compound & system & method & remark & result \\
\hline
interstitial C atom just below the stepped (10-15) surface of ruthenium & 1.0 × 10¹⁴ C atoms/cm², most stable position in the 2.15–4.3 Å depth range & rev-vdW-DF2 & this method missed its lab check on pure metals & absorption energy (C taken from gaseous CH4 minus 2 H2, negative if exothermic) 2.62 eV; energy relative to C on the surface 1.60 eV \\
B absorbed interstitially beneath the Si-terminated (021) surface of C49 TiSi2 & axes a < c < b, 1.2 B atoms/nm², most stable site 2.37 to 4.73 Å deep & BEEF-vdW on rescaled rev-vdW-DF2 geometries & the same calculation in rev-vdW-DF2 missed its lab check on pure metals; the real surface would probably be partly covered by its own adatoms; a host atom moved far off its site & absorption energy (B taken from gaseous BH3 minus 3/2 H2, negative if exothermic) 0.41 eV; energy relative to B on the surface 1.02 eV \\
subsurface P interstitial in Nb(110) & 1.6 × 10¹⁴ P atoms/cm², most stable position in the 2.15–4.3 Å depth range & r²SCAN+rVV10 on rescaled rev-vdW-DF2 geometries & the same calculation in rev-vdW-DF2 missed its lab check on pure metals & absorption energy (P taken from gaseous PH3 minus 3/2 H2, negative if exothermic) -0.38 eV; energy relative to P on the surface 1.97 eV \\
interstitial P in the subsurface of Al/Ru-terminated RuAl(110) & 1.3 × 10¹⁴ P atoms/cm², most stable position in the 2.15–4.3 Å depth range & rev-vdW-DF2 & this method missed its lab check on pure metals; a host atom moved far off its site; metastable, as a structure with a displaced host atom lies lower & absorption energy (P taken from gaseous PH3 minus 3/2 H2, negative if exothermic) 1.44 eV; energy relative to P on the surface 3.57 eV \\
subsurface H interstitial in W(110) & 1.8 × 10¹⁴ H atoms/cm², most stable position in the 2.15–4.3 Å depth range & rev-vdW-DF2 & - & absorption energy (H taken from gaseous ½ H2, negative if exothermic) 0.95 eV \\
C absorbed interstitially beneath the Si-terminated RhSi(011) surface (MnP-type structure) & a, b, c labelled so that b < a < c, 1.3 C atoms per square nanometre, most stable site no deeper than 2.15 Å & RPBE on rescaled rev-vdW-DF2 geometries & the same calculation in rev-vdW-DF2 missed its lab check on pure metals & absorption energy (C taken from gaseous CH4 minus 2 H2, negative if exothermic) 4.21 eV; energy relative to C on the surface 1.08 eV \\
Cl absorbed interstitially below the TiN(100) surface & 1.4 × 10¹⁴ Cl atoms/cm², most stable position in the 2.15–4.3 Å depth range & RPBE on rescaled rev-vdW-DF2 geometries & the same calculation in rev-vdW-DF2 missed its lab check on pure metals & absorption energy (Cl taken from gaseous HCl minus ½ H2, negative if exothermic) 10.30 eV; energy relative to Cl on the surface 11.56 eV \\
atomic phosphorus incorporated interstitially in tetragonal WSi2 just below its Si-terminated (112) facet & 1.2 P nm⁻², minimum-energy subsurface site no deeper than 2.15 Å & RPBE on rescaled rev-vdW-DF2 geometries & the same calculation in rev-vdW-DF2 missed its lab check on pure metals; a host atom moved far off its site; metastable, as a structure with a displaced host atom lies over 1 eV lower & absorption energy (P taken from gaseous PH3 minus 3/2 H2, negative if exothermic) 3.80 eV; energy relative to P on the surface 4.54 eV \\
subsurface interstitial F under the Sc-terminated ScSi(010) surface & axes c < a < b, 1.7 F atoms/nm², most stable site 2.15 to 4.3 Å deep & RPBE on rescaled rev-vdW-DF2 geometries & the same calculation in rev-vdW-DF2 missed its lab check on pure metals & absorption energy (F taken from gaseous HF minus ½ H2, negative if exothermic) -0.14 eV; energy relative to F on the surface 1.92 eV \\
interstitial N in the subsurface of Al/Rh-terminated RhAl(110) & 1.3 N nm⁻², minimum-energy subsurface site no deeper than 2.15 Å & RPBE on rescaled rev-vdW-DF2 geometries & the same calculation in rev-vdW-DF2 missed its lab check on pure metals & absorption energy (N taken from gaseous NH3 minus 3/2 H2, negative if exothermic) 3.12 eV; energy relative to N on the surface 1.66 eV \\
subsurface H interstitial in Mo(110) & 1.8 × 10¹⁴ H atoms/cm², most stable position in the 2.15–4.3 Å depth range & BEEF-vdW on rescaled rev-vdW-DF2 geometries & - & absorption energy (H taken from gaseous ½ H2, negative if exothermic) 0.77 eV \\